Computed values

Q: What does r2SCAN give for Fe substituting for Al (site 2 of 2) in Co4GaAl3 (Pmmm) (1 in 12) (remark: doubtful)?
A: The lattice constant a is 2.891 Å, the lattice constant b is 3.978 Å, the lattice constant c is 7.951 Å, the mean distance from the doped site to its 8 nearest neighbours is 2.453 Å and the change in volume per atom is 1.050 %.

Task: estimate the r2SCAN result for a Ga-for-Pt substitution (site 2 of 3) in Pt₅Zn (P4/mmm) (1 out of 20).
Answer: lattice constant a 2.759 Å, lattice constant c 11.79 Å, mean distance from the doped site to its 12 nearest neighbours 2.779 Å and change in volume per atom 0.222 %

Q: What does PBEsol give for a Co-for-Cu substitution (next to 4 Ag, 4 Ni and 4 Sn) in Ni₃Ag₇Cu₂Sn₄ (Pm) (1 out of 4)?
A: The lattice constant a is 5.589 Å, the lattice constant b is 4.442 Å, the lattice constant c is 10.36 Å, the mean distance from the doped site to its 12 nearest neighbours is 2.776 Å and the change in volume per atom is -0.080 %.

Q: What does HSE06 give for MgCN₂ (magnesium cyanamide) (I4̄2d)?
A: The lattice constant a is 9.038 Å, the lattice constant c is 5.505 Å, the density is 1.900 g/cm³, the mean distance to the nearest neighbour is 1.426 Å and the shortest distance between two atoms is 1.219 Å.